C2Ga2TaV3 in P3m1, Fe_V (site 1 of 3), with 8.33% iron
functional: PBEsol+DMFT
long-time d-shell moment in the paramagnet (maximum over sites): 0.846 μ_B
max. d-shell μ_inst: 1.974 μ_B

AgMnO2 in C2/m, (010) facet, 8.6 Å thin film
functional: PBEsol+DMFT
remark: not the ground state
long-time d-shell moment in the paramagnet (maximum over sites): 3.929 μ_B
max. d-shell μ_inst: 4.005 μ_B

gamma-manganese selenide
functional: PBEsol+DMFT
remark: not the ground state
long-time d-shell moment in the paramagnet (maximum over sites): 4.827 μ_B
max. d-shell μ_inst: 4.845 μ_B

D03 trimanganese silicide
functional: PBEsol+DMFT
long-time d-shell moment in the paramagnet (maximum over sites): 2.243 μ_B
max. d-shell μ_inst: 2.712 μ_B

NiPt2Ta in F222
functional: PBEsol+DMFT
long-time d-shell moment in the paramagnet (maximum over sites): 0.043 μ_B
max. d-shell μ_inst: 1.028 μ_B
quasiparticle mass enhancement: 1.117

CsF4Fe in P4/nmm, Va_Fe⁰, supercell of 24 atoms
functional: PBEsol+DMFT
remark: not the ground state
long-time d-shell moment in the paramagnet (maximum over sites): 4.776 μ_B
max. d-shell μ_inst: 4.796 μ_B

rhombohedral BiFeO3 in R3c, Ag substituting for Bi, 1 in 6
functional: PBEsol+DMFT
long-time d-shell moment in the paramagnet (maximum over sites): 4.663 μ_B
max. d-shell μ_inst: 4.694 μ_B

NbO4V in P-6m2, Va_O⁰ (4-fold site), supercell of 24 atoms
functional: PBEsol+DMFT
long-time d-shell moment in the paramagnet (maximum over sites): 0.684 μ_B
max. d-shell μ_inst: 1.780 μ_B

IrSiTi in Pnma, Li_Ti, 1 in every 8 substituted
functional: PBEsol+DMFT
long-time d-shell moment in the paramagnet (maximum over sites): 0.176 μ_B
max. d-shell μ_inst: 1.602 μ_B

FH4MnO5P in P-1, Va_O⁰ (site 2 of 5), supercell of 24 atoms
functional: PBEsol+DMFT
long-time d-shell moment in the paramagnet (maximum over sites): 4.863 μ_B
max. d-shell μ_inst: 4.877 μ_B

InMnPd2 in Fm-3m
functional: PBEsol+DMFT
long-time d-shell moment in the paramagnet (maximum over sites): 4.024 μ_B
max. d-shell μ_inst: 4.101 μ_B

FePtSb6 in C2/m
functional: PBEsol+DMFT
long-time d-shell moment in the paramagnet (maximum over sites): 0.060 μ_B
max. d-shell μ_inst: 1.552 μ_B

NbCrN in P4/nmm, In substituting for Cr, 1 in 8
functional: PBEsol+DMFT
long-time d-shell moment in the paramagnet (maximum over sites): 0.365 μ_B
max. d-shell μ_inst: 2.000 μ_B

Ca2CrO7P in Cm, F_i⁰, supercell of 33 atoms
functional: PBEsol+DMFT
long-time d-shell moment in the paramagnet (maximum over sites): 1.042 μ_B
max. d-shell μ_inst: 1.824 μ_B

hcp iron in P63/mmc
functional: PBEsol+DMFT
long-time d-shell moment in the paramagnet (maximum over sites): 0.310 μ_B
max. d-shell μ_inst: 1.855 μ_B

MnSnS4, sheet
functional: PBEsol+DMFT
long-time d-shell moment in the paramagnet (maximum over sites): 3.290 μ_B
max. d-shell μ_inst: 3.507 μ_B